- rhombohedral TaSn2S6 in R-3, strained +0.75% in shear between [11-20] and [0001]: r²SCAN+rVV10 mean distance to the closest neighbouring atom 2.497 Å, shortest bond length from Ta to its first coordination sphere 2.469 Å, longest Ta bond length in the first coordination shell 2.470 Å
- orthorhombic Hf3NbMn4 in Pmmm, cell parameters taken from Ti3NbMn4: GGA-PBEsol mean distance to the closest neighbouring atom 2.541 Å, Hf-site bond distance averaged over the first neighbor shell 2.702 Å
- trigonal ordered GaSb2P2.5As0.5 in P3m1, cell parameters taken from Ga2Al4P5As: GGA-PBEsol mean distance to the closest neighbouring atom 2.522 Å, mean bond length between the Sb site and its 4 nearest neighbours 2.624 Å
- monoclinic ordered In0.75Al0.25As in P2/m, cell parameters taken from In3AlSb4: GGA-PBEsol (remark: doubtful: a control may not isolate what it is meant to, or may not be quite as described) mean distance to the closest neighbouring atom 2.767 Å
- monoclinic CrTe2 in C2/m, up-up-down magnetic order: GGA-PBEsol mean distance to the closest neighbouring atom 2.656 Å
- monoclinic Nb2Ni2Zn3 in C2/m, +2% strain along the [010] axis, no transverse cell relaxation: r²SCAN mean distance to the closest neighbouring atom 2.449 Å, shortest bond length from Ni to its first coordination sphere 2.415 Å, longest Ni bond length in the first coordination shell 2.810 Å
- monoclinic ordered Zr0.25Hf0.75Si0.75Ge0.25 in Pm, cell parameters taken from ZrTi3Si3Ge: r²SCAN mean distance to the closest neighbouring atom 2.505 Å, mean bond length between the Hf site and its 7 nearest neighbours 2.690 Å
- trigonal ordered K0.5Na0.5CuTe0.5Se0.5 in P-3m1, strained +5.4% in shear between [11-20] and [1-100]: r²SCAN mean distance to the closest neighbouring atom 2.724 Å, shortest bond length from Te to its first coordination sphere 2.471 Å, longest Te bond length in the first coordination shell 2.486 Å